{"formula": "trigonal Zn2MgO3", "sg": "P-3m1", "case": "silver incorporated on the magnesium sublattice, +3% biaxial strain in the (0001) plane (cubic {111}), 1 in 4 substituted", "xc": "PBEsol", "a-axis length [Å]": 3.102, "unit-cell edge length c [Å]": 7.268, "doped-site bond distance d_avg, averaged over the 6 nearest neighbours [Å]": 2.278, "change in average atomic volume [%]": 1.310}